According to DFT-PBEsol, BaH2 (Pnma) has an E_form of -0.54 eV atom⁻¹. In experiments on it, the formation enthalpy is -172 kJ/mol (α, PbCl2 type, 298 K).
At the DFT (LDA) level, CoNi2B3 (C2/m, monoclinic) (3 GPa) shows a cell volume per atom of 7.5 Å³/atom.
According to PET-OMat-S+D3(BJ) (machine-learned potential), ZrSn2S4Se2 (P3m1, trigonal) has an E_form of -0.83 eV atom⁻¹.
At the DFT-PBEsol level, ordered Hf0.2Zr0.8N (I4/m, tetragonal) shows an electronic DOS in a window of about ±0.2 eV centered on the Fermi energy of 0.317 states/eV per atom.
At the PET-MAD-S 1.6 (machine-learned potential) level, YAlO3 (yttrium orthoaluminate) (R-3c, rhombohedral) ((0001)-plane biaxial strain: +1.5%) shows an E(ε) − E(0) of 7.101 meV per atom and an average in-plane stress (tensile positive) of 7.285 GPa.
According to DFT-r2SCAN, Ba2SrCr2O6 (I4/mmm, tetragonal) has a largest local magnetic moment (spin contribution) of 2.830 μ_B.
According to DFT-r2SCAN, ordered In0.5Ga0.25Al0.25P (R3m, rhombohedral) has a computed minimum direct band gap of 1.276 eV.
According to DFT-PBE, an ultrathin sheet of SnSb2S2Te2 (biaxially strained in plane by +2%) has a computed energy band gap of 0.30 eV.